Relaxed structures from a DFT study of Hf on Al's site in Al4Sb3As (P-43m)

They can include metastable forms and reference structures, such as a clean host or a free molecule. Learned potentials proposed many of the starting structures, and made any amorphous part.

A periodic cell (Al23As6HfSb18, charge -2, net moment 1 μB), relaxed in HSE06 with forces of up to 0.12 eV/Å left:
48
Lattice="-6.0351 -6.0351 6.0351 -6.0351 6.0351 6.0351 -6.0351 0 -12.0703" pbc="T T T"
Sb -9.032 0.033 -9.055
Al -7.402 1.492 -7.536
Al -10.503 4.497 -7.495
Al -10.55 -1.439 -7.442
As -6.001 0.017 -6.06
As -12.059 0.01 -6.027
Sb -8.971 2.981 -5.998
Sb -9.104 -3.038 -5.912
Hf -11.056 -4.955 -5.043
Al -7.466 -1.433 -4.615
Al -10.599 1.447 -4.572
Al -4.575 1.451 -4.599
Al -13.473 -1.453 -4.532
Al -13.528 4.496 -4.47
Sb -11.933 -3.043 -3.083
Sb -6.032 -2.989 -2.998
Sb -15.064 0.022 -2.99
Sb -9.026 -0.001 -3
Sb -2.986 0.087 -2.993
Sb -12.021 2.986 -2.939
Al -4.526 -1.449 -1.456
Al -10.532 4.654 -1.483
Al -10.649 -1.425 -1.443
Al -13.55 1.494 -1.363
Al -7.464 1.479 -1.447
Sb -9.058 -2.988 -0.002
As -12.083 0.016 0.043
As -6.021 -0.012 -0.036
Sb -9.045 3.028 0.023
Al -7.479 -1.431 1.441
Al -4.572 1.428 1.401
Al -13.566 -1.375 1.528
Al -10.627 1.466 1.472
Al -7.486 4.59 1.502
Sb -15.175 0.182 2.934
Sb -12.059 -2.997 3.006
Sb -5.995 -2.946 3.006
Sb -9.041 0.018 3.032
Sb -5.98 2.98 2.993
Al -7.437 -4.436 4.628
Al -10.642 -1.419 4.6
Al -13.545 1.449 4.58
Al -7.463 1.476 4.608
As -6.454 5.567 5.62
Sb -9.07 -2.95 6.056
As -12.11 0.008 6.06
Sb -9.078 2.974 6.097
Al -10.656 1.417 7.512

A periodic cell (Al23As6HfSb18, charge +1), relaxed in DD-RSH-CAM:
48
Lattice="-6.0351 -6.0351 6.0351 -6.0351 6.0351 6.0351 -6.0351 0 -12.0703" pbc="T T T"
Al -7.5 1.439 -7.474
Sb -8.985 -2.939 -6.053
As -6.023 0.024 -6.042
Sb -9.052 3.02 -6.031
Hf -10.66 -4.655 -4.64
Al -10.618 1.449 -4.587
Al -4.584 1.463 -4.591
Al -7.437 -1.397 -4.55
Sb -12.071 -2.944 -2.957
Sb -15.084 0.004 -3.008
Sb -9.045 0.022 -3.014
Sb -3.043 -0.012 -3.045
Sb -12.067 3.019 -3.024
Al -13.49 1.437 -1.458
Al -10.571 -1.399 -1.397
Al -4.588 -1.444 -1.446
Al -7.476 1.464 -1.447
Al -10.64 4.566 -1.424
Sb -9.037 -3.008 0.02
As -12.058 0.021 0.023
As -6.038 -0.001 -0.011
Sb -9.051 3.015 0.006
Al -13.487 -1.465 1.435
Al -4.592 1.438 1.427
Al -7.488 4.588 1.444
Al -7.471 -1.436 1.458
Al -10.603 1.457 1.469
Sb -12.055 -3.013 3.024
Sb -6.032 -3.018 3.019
Sb -9.044 -0.002 3.025
Sb -3.021 0.008 3.007
Sb -12.057 3.024 3.021
Sb -6.051 2.988 2.983
Sb -15.008 -0.028 3.101
Al -7.54 -4.574 4.529
Al -4.578 4.524 4.526
Al -10.609 -1.443 4.591
Al -4.609 -1.426 4.572
Al -13.462 1.486 4.642
Al -7.487 1.452 4.586
As -6.154 5.913 5.913
Sb -9.051 -3.019 6.039
As -6.034 0.012 6.036
Sb -9.086 2.989 6.025
As -12.056 -0.011 6.053
Al -7.492 -1.429 7.465
Al -10.626 1.439 7.497
Al -7.546 4.527 7.492

A periodic cell (Al23As6HfSb18, charge -1, net moment 2 μB), relaxed in DD-RSH-CAM:
48
Lattice="-6.0351 -6.0351 6.0351 -6.0351 6.0351 6.0351 -6.0351 0 -12.0703" pbc="T T T"
Sb -9.027 0.029 -9.062
Al -10.567 -1.422 -7.461
Al -7.447 1.49 -7.5
As -6.008 0.033 -6.062
Sb -9.015 -2.96 -5.978
As -12.058 0.013 -6.024
Sb -9.017 3.021 -6.01
Hf -10.88 -4.762 -4.857
Al -7.427 -1.403 -4.585
Al -10.604 1.457 -4.573
Al -4.587 1.472 -4.61
Al -13.488 -1.435 -4.543
Sb -3.046 0.015 -3.05
Sb -11.995 -2.966 -2.988
Sb -6.029 -3 -2.992
Sb -15.07 0.017 -2.979
Sb -9.033 0.005 -3.007
Sb -12.042 3.02 -2.987
Al -10.558 4.633 -1.469
Al -4.56 -1.456 -1.445
Al -10.607 -1.4 -1.395
Al -13.511 1.486 -1.399
Al -7.472 1.462 -1.446
Sb -9.026 -2.994 0.015
As -12.07 0.031 0.047
As -6.027 -0.013 -0.017
Sb -9.05 3.017 0.009
Al -4.569 1.423 1.411
Al -13.533 -1.4 1.513
Al -7.464 -1.44 1.469
Al -10.617 1.473 1.478
Al -7.487 4.574 1.467
Sb -12.055 -3.009 3.026
Sb -6.003 -2.99 3.038
Sb -9.045 0.006 3.027
Sb -15.097 0.119 3.007
Sb -6.024 2.958 2.974
Al -7.528 -4.543 4.536
Al -4.546 4.492 4.529
Al -10.611 -1.443 4.601
Al -13.497 1.445 4.618
Al -7.472 1.445 4.599
As -6.312 5.741 5.762
Sb -9.036 -2.994 6.052
As -12.071 -0.017 6.067
Sb -9.095 2.954 6.056
Al -10.641 1.413 7.523
Al -7.541 4.492 7.526

A periodic cell (Al23As6HfSb18, net moment 1 μB), relaxed in DD-RSH-CAM:
48
Lattice="-6.0351 -6.0351 6.0351 -6.0351 6.0351 6.0351 -6.0351 0 -12.0703" pbc="T T T"
Al -7.474 1.461 -7.488
Sb -8.981 -2.903 -6.054
As -6.003 0.032 -6.055
As -12.067 0.024 -6.034
Sb -9.037 3.015 -6.025
Hf -10.708 -4.64 -4.682
Al -13.523 -1.401 -4.575
Al -7.428 -1.386 -4.573
Al -10.613 1.459 -4.582
Al -4.569 1.458 -4.6
Sb -6.032 -3.006 -3.01
Sb -12.074 -2.907 -2.952
Sb -15.105 0.023 -2.996
Sb -9.043 0.018 -3.012
Sb -3.036 -0.015 -3.043
Sb -12.063 3.013 -3.01
Al -4.585 -1.453 -1.444
Al -10.594 -1.389 -1.39
Al -13.509 1.458 -1.432
Al -7.475 1.458 -1.444
Al -10.602 4.571 -1.43
Sb -9.032 -3.004 0.011
As -12.069 0.028 0.04
As -6.032 -0.006 -0.009
Sb -9.05 2.998 0.02
Al -4.576 1.441 1.412
Al -7.483 4.577 1.445
Al -13.488 -1.465 1.471
Al -7.468 -1.445 1.46
Al -10.614 1.456 1.48
Sb -12.037 -3.034 3.028
Sb -6.027 -3.006 3.037
Sb -9.044 -0.005 3.025
Sb -3.005 0.024 2.991
Sb -6.039 2.974 2.974
Sb -15.031 -0.028 3.07
Al -7.526 -4.584 4.543
Al -4.58 4.511 4.533
Al -10.606 -1.452 4.594
Al -4.577 -1.4 4.575
Al -13.492 1.462 4.613
Al -7.483 1.452 4.586
As -6.18 5.869 5.894
Sb -9.03 -3.004 6.044
As -12.067 -0.014 6.045
Sb -9.095 2.972 6.032
Al -10.649 1.438 7.502
Al -7.543 4.51 7.489

A periodic cell (Al23As6HfSb18, charge -3, net moment 2 μB), relaxed in DD-RSH-CAM:
48
Lattice="-6.0351 -6.0351 6.0351 -6.0351 6.0351 6.0351 -6.0351 0 -12.0703" pbc="T T T"
Al -7.34 -1.4 -10.427
Sb -9.036 0.056 -9.031
Al -10.553 -1.442 -7.46
Al -7.383 1.49 -7.529
As -6.015 -0.023 -6.038
Sb -8.953 2.946 -5.977
Sb -9.206 -3.116 -5.912
Hf -11.208 -5.21 -5.189
Al -7.52 -1.5 -4.627
Al -10.611 1.422 -4.576
Al -4.558 1.396 -4.559
Al -13.5 -1.446 -4.527
Sb -11.957 -3.123 -3.179
Sb -6.002 -2.982 -2.998
Sb -9.029 -0.013 -2.995
Sb -15.057 0.067 -3.013
Sb -2.88 0.217 -2.883
Sb -11.997 2.957 -2.909
Al -10.685 -1.49 -1.508
Al -4.45 -1.418 -1.466
Al -10.519 4.622 -1.452
Al -16.453 -1.429 -1.353
Al -13.567 1.506 -1.353
Al -7.461 1.49 -1.445
As -6.012 -0.003 -0.059
Sb -9.093 -2.994 0.002
As -12.091 -0.019 0.012
Sb -9.005 3.044 0.069
Al -7.497 -1.394 1.41
Al -4.579 1.438 1.41
Al -10.633 1.452 1.445
Al -13.56 -1.401 1.528
Al -7.478 4.638 1.583
Sb -6 -2.897 2.949
Sb -15.208 0.137 2.912
Sb -12.042 -2.994 3.009
Sb -9.032 0.056 3.04
Sb -5.907 3.029 3.034
Al -13.58 1.468 4.545
Al -10.657 -1.38 4.599
Al -7.446 1.535 4.625
Al -7.112 -4.227 4.946
As -6.634 5.357 5.411
As -12.152 0.029 6.041
As -6.036 -0.007 6.035
Sb -9.116 -2.907 6.061
Sb -9.022 3.037 6.169
Al -10.663 1.447 7.474

A periodic cell (Al23As6HfSb18, charge -2, net moment 1 μB), relaxed in DD-RSH-CAM with forces of up to 0.13 eV/Å left:
48
Lattice="-6.0351 -6.0351 6.0351 -6.0351 6.0351 6.0351 -6.0351 0 -12.0703" pbc="T T T"
Sb -9.031 0.034 -9.057
Al -7.401 1.492 -7.534
Al -10.505 4.492 -7.496
Al -10.55 -1.437 -7.443
As -6.001 0.015 -6.061
As -12.058 0.011 -6.027
Sb -8.97 2.982 -5.997
Sb -9.104 -3.038 -5.909
Hf -11.055 -4.954 -5.043
Al -7.464 -1.431 -4.613
Al -10.6 1.447 -4.573
Al -4.577 1.45 -4.601
Al -13.473 -1.452 -4.532
Al -13.53 4.491 -4.472
Sb -11.929 -3.044 -3.084
Sb -6.032 -2.989 -2.997
Sb -15.064 0.022 -2.987
Sb -9.026 -0.001 -3
Sb -2.986 0.088 -2.993
Sb -12.02 2.987 -2.938
Al -4.526 -1.448 -1.456
Al -10.529 4.656 -1.482
Al -10.648 -1.422 -1.44
Al -13.548 1.494 -1.363
Al -7.463 1.479 -1.446
Sb -9.059 -2.988 -0.001
As -12.084 0.016 0.044
As -6.021 -0.013 -0.037
Sb -9.044 3.028 0.024
Al -7.478 -1.43 1.441
Al -4.573 1.426 1.399
Al -13.565 -1.372 1.531
Al -10.628 1.465 1.472
Al -7.485 4.592 1.502
Sb -15.177 0.19 2.931
Sb -12.057 -2.997 3.006
Sb -5.994 -2.946 3.007
Sb -9.041 0.018 3.032
Sb -5.981 2.978 2.99
Al -7.439 -4.436 4.627
Al -10.643 -1.417 4.601
Al -13.544 1.45 4.583
Al -7.463 1.476 4.608
As -6.46 5.561 5.614
Sb -9.07 -2.95 6.056
As -12.111 0.008 6.061
Sb -9.08 2.972 6.096
Al -10.658 1.415 7.512
